First-principles data

SrLaAuTe2Se (Cmcm) | r²SCAN+rVV10 | V_zz(Au) -8.94 ×10²¹ V/m² | Au-site field-gradient asymmetry parameter 0.56 | magnitude of C_Q(Au) 118 MHz | highest-frequency Au NQR line 62.1 MHz
MgPtZn (P-6m2) | r²SCAN | V_zz(Pt) -9.46 ×10²¹ V/m² | Pt-site field-gradient asymmetry parameter 0.00
intermetallic NbNiAuZn (P4mm) | r²SCAN | V_zz(Au) -3.30 ×10²¹ V/m² | Au-site field-gradient asymmetry parameter 0.00 | magnitude of C_Q(Au) 43.6 MHz | highest-frequency Au NQR line 21.8 MHz
intermetallic Sc₆Co₅Pt (Cmmm) | r²SCAN | V_zz(Pt) 1.71 ×10²¹ V/m² | Pt-site field-gradient asymmetry parameter 0.98
CaLaPd₂Pt₆B₂ (P6/mmm) | r²SCAN | V_zz(Pt) -24.5 ×10²¹ V/m² | Pt-site field-gradient asymmetry parameter 0.54 | magnitude of C_Q(B) 0.389 MHz | highest-frequency B NQR line 0.194 MHz
intermetallic SrScAu₂Ga₂ (P3̄m1) | r²SCAN | V_zz(Au) 29.7 ×10²¹ V/m² | Au-site field-gradient asymmetry parameter 0.00 | magnitude of C_Q(Au) 393 MHz | highest-frequency Au NQR line 196 MHz
intermetallic NbCoRhPt (Pmmm) | r²SCAN | V_zz(Pt) 4.86 ×10²¹ V/m² | Pt-site field-gradient asymmetry parameter 0.70
Sr2LaIrO6 (P21/c) | r²SCAN | V_zz(Ir) 23.2 ×10²¹ V/m² | Ir-site field-gradient asymmetry parameter 0.60 | magnitude of C_Q(Ir) 458 MHz | highest-frequency Ir NQR line 242 MHz
Ca₂PdAuAs₂ (calcium palladium gold arsenide) (P6̄m2) | r²SCAN | V_zz(Au) 36.3 ×10²¹ V/m² | Au-site field-gradient asymmetry parameter 0.00 | magnitude of C_Q(Au) 480 MHz | highest-frequency Au NQR line 240 MHz
CsAu2SbSe4 (I222) | r²SCAN+rVV10 | V_zz(Au) -43.8 ×10²¹ V/m² | Au-site field-gradient asymmetry parameter 0.25
intermetallic La₄IrPd (P2₁/m) | r²SCAN | V_zz(Ir) -29.2 ×10²¹ V/m² | Ir-site field-gradient asymmetry parameter 0.63 | magnitude of C_Q(Ir) 576 MHz | highest-frequency Ir NQR line 306 MHz
Sr₈AuAs₅ (strontium gold arsenide) (I4̄) | r²SCAN+rVV10 | V_zz(Au) -2.35 ×10²¹ V/m² | Au-site field-gradient asymmetry parameter 0.00 | magnitude of C_Q(Au) 31.1 MHz | highest-frequency Au NQR line 15.6 MHz
K4HgP2 (R-3m) | r²SCAN+rVV10 | V_zz(Hg) -77.0 ×10²¹ V/m² | Hg-site field-gradient asymmetry parameter 0.00 | magnitude of C_Q(Hg) 721 MHz | highest-frequency Hg NQR line 360 MHz
LaYSc3 (C2/m) | r²SCAN | V_zz(La) -8.33 ×10²¹ V/m² | La-site field-gradient asymmetry parameter 0.36 | magnitude of C_Q(La) 41.5 MHz | highest-frequency La NQR line 8.77 MHz | V_zz(Y) -3.05 ×10²¹ V/m² | Y-site field-gradient asymmetry parameter 0.41
AuSe₂O₅ (C2/c) | r²SCAN+rVV10 | V_zz(Au) 20.1 ×10²¹ V/m² | Au-site field-gradient asymmetry parameter 0.12 | magnitude of C_Q(Au) 265 MHz | highest-frequency Au NQR line 133 MHz
intermetallic IrInGa (Pnma) | r²SCAN | V_zz(Ir) -12.6 ×10²¹ V/m² | Ir-site field-gradient asymmetry parameter 0.54 | magnitude of C_Q(Ir) 249 MHz | highest-frequency Ir NQR line 130 MHz
CaAu2F12 (P-4m2) | r²SCAN+rVV10 | V_zz(Au) -13.1 ×10²¹ V/m² | Au-site field-gradient asymmetry parameter 0.06
intermetallic Ti₅MoPt₂ (I4/mmm) | r²SCAN | V_zz(Pt) -30.3 ×10²¹ V/m² | Pt-site field-gradient asymmetry parameter 0.05
CsHgCl₂ (cesium mercury chloride) (I4/mmm) | r²SCAN+rVV10 | V_zz(Hg) -8.51 ×10²¹ V/m² | Hg-site field-gradient asymmetry parameter 0.00
V₂IrN (vanadium iridium nitride) (R3m) | r²SCAN | V_zz(Ir) -14.1 ×10²¹ V/m² | Ir-site field-gradient asymmetry parameter 0.00 | magnitude of C_Q(Ir) 278 MHz | highest-frequency Ir NQR line 139 MHz
wurtzite HgS (P63mc) | r²SCAN+rVV10 | V_zz(Hg) 0.89 ×10²¹ V/m² | Hg-site field-gradient asymmetry parameter 0.00 | magnitude of C_Q(Hg) 8.32 MHz | highest-frequency Hg NQR line 4.16 MHz
intermetallic Pd₄Pt₄Cu (I4/mmm) | r²SCAN | V_zz(Pt) 4.79 ×10²¹ V/m² | Pt-site field-gradient asymmetry parameter 0.06
NiAu₂ScO₆ (nickel gold scandium oxide) (C2/c) | r²SCAN+U | V_zz(Au) -13.8 ×10²¹ V/m² | Au-site field-gradient asymmetry parameter 0.57
TaMnPt2 (P4/mmm) | r²SCAN | V_zz(Ta) 0.70 ×10²¹ V/m² | magnitude of C_Q(Ta) 53.3 MHz | highest-frequency Ta NQR line 11.4 MHz